Calculations on a Si atom (bonded to 3 C and Cl) of intact adsorbed SiMe3Cl on wurtzite ZnO(10-10) face after fluorination to 11.9 F atoms per nm² (adsorbate coverage of 0.75 per nm²) with r2SCAN on r2SCAN+rVV10 geometries (remark: the surface is metastable, as it has a lower form; at best metastable, as a reacted form is lower; a bond of the surface opens) yield a ground-state q_Bader(Si) of 2.78 e, a Bader atomic charge q(Si) in the core-hole final state, hole charge counted of 1.83 e and a Bader electron gain ΔN of the adsorbate in response to core ionization (overestimates the transferred charge) of 0.09.
Calculations on a Si atom (in C3H9Si; bonded to 3 C, and to N of the surface) of the adsorbed product of the step SiMe3(NHSiMe3) → SiMe3* + NHSiMe3* on clean TiN(100) slab (adsorbate coverage of 0.86 per nm²) with r2SCAN on r2SCAN+rVV10 geometries (remark: the program warned about the relaxation's electronic state; the product may have lower forms; the hole is probably overscreened in this small cell) yield a Bader atomic charge q(Si) in the core-hole final state, hole charge counted of 2.08 e and a Bader electron gain ΔN of the adsorbate in response to core ionization (overestimates the transferred charge) of 0.69.
With r²SCAN, we obtain for the W interstitial in 4H-SiC (#186) (4H polytype, charge +4, atom: Si with 3 C at 1.75 to 1.90 Å, 1 W at 2.26 Å and 1 Si at 2.63 Å, 2.3 Å from the defect) a Si Bader charge q (ground state) of 2.52 e.
With r2SCAN on r2SCAN+rVV10 geometries, we obtain for a Si atom (bonded to N and 3 C) of intact adsorbed SiMe3(NMe2) on clean monoclinic HfO2(001) surface (adsorbate coverage of 0.95 per nm²) (remark: the surface is metastable, as it has a lower form; a bond of the surface opens) a ground-state q_Bader(Si) of 2.84 e, a Bader atomic charge q(Si) in the core-hole final state, hole charge counted of 1.96 e and a Bader electron gain ΔN of the adsorbate in response to core ionization (overestimates the transferred charge) of 0.14.
Calculations on a surface Si atom (bonded to Si and 2 Ge, and to F of the adsorbate; 0.5 Å below the adsorbate-free surface's top heavy atom; one of 2 alike) beside reacted WF6 (split into F5W (on Ge and Si) and F (on Si)) on bare Si0.5Ge0.5(100), with buckled dimers (p(2×2)) (coverage 0.82 per nm²) with r2SCAN on r2SCAN+rVV10 geometries (remark: one random arrangement of the alloy; other products may be lower; less sure, as electrons probably drifted into a level that the hole pulls down) yield a Bader atomic charge q(Si) in the core-hole final state, hole charge counted of 0.21 e.
Calculations on a surface Si atom (bonded to 3 O, and to S of the adsorbate; 1.0 Å below the adsorbate-free surface's top heavy atom) beside reacted atomic S (turned into HOS (with OH from the slab, on Si)) on α-quartz SiO2(0001) with 9.7 geminal silanols per nm² (coverage 0.70 per nm²) with r2SCAN on r2SCAN+rVV10 geometries (remark: other products may be lower) yield a ground-state q_Bader(Si) of 3.09 e and a Bader atomic charge q(Si) in the core-hole final state, hole charge counted of 2.83 e.
With r2SCAN on r2SCAN+rVV10 geometries, we obtain for a Si atom (in SiH; bonded to H, and to 3 Pd of the surface; one of 2 alike) of reacted Si2H6 (split into 2 × SiH (on Pd) and 4 × H (on Pd)) on Pd(111) (clean surface) (adsorbate coverage of 0.95 per nm²) (remark: other products may be lower) a ground-state q_Bader(Si) of 1.77 e, a Bader atomic charge q(Si) in the core-hole final state, hole charge counted of 0.54 e and a Bader electron gain ΔN of the adsorbate in response to core ionization (overestimates the transferred charge) of 1.86.
Calculations on a Si atom (in Cl3Si; bonded to 3 Cl, and to O of the surface) of reacted SiCl4 (split into Cl3Si (on O) and Cl (on La)) on hydroxylated h-La2O3(0001) with 10.0 OH nm⁻² (adsorbate coverage of 0.83 per nm²) with r2SCAN on r2SCAN+rVV10 geometries (remark: one of several forms of this termination; the surface is metastable, as it has a lower form; other products may be lower) yield a ground-state q_Bader(Si) of 2.98 e.
With r2SCAN on r2SCAN+rVV10 geometries, we obtain for a surface Si atom (bonded to 3 N, and to C of the adsorbate; 0.5 Å above the adsorbate-free surface's top heavy atom; one of 2 alike) beside reacted InMe3 (split into CH3In (on N) and 2 × CH3 (on Si)) on bare (10-10) β-Si3N4 (adsorbate coverage of 0.76 per nm²) (remark: other products may be lower) a ground-state q_Bader(Si) of 3.03 e, a Bader atomic charge q(Si) in the core-hole final state, hole charge counted of 2.77 e and an initial-state Si 2p3/2 CLS range over like atoms (max − min) of 0.24 eV.
With r2SCAN on r2SCAN+rVV10 geometries, we obtain for a surface Si atom (bonded to 3 Si, and to O of the adsorbate; 2.1 Å below the adsorbate-free surface's top heavy atom) beside reacted MoO2Cl2 (turned into BrCl2MoO2 (with Br from the slab, on Si)) on Br-terminated Si(100)-(2×1) (one Br per dimer atom) (adsorbate coverage of 0.85 per nm²) (remark: other products may be lower) a ground-state q_Bader(Si) of 0.80 e and a Bader atomic charge q(Si) in the core-hole final state, hole charge counted of -0.22 e.